DFT-r2SCAN predicts that TlCo2PtO6 (P312) has a density ρ of 7.07 g/cm³, an energy relative to competing phases of 92 meV atom⁻¹ and a cohesive energy of 4.42 eV/atom.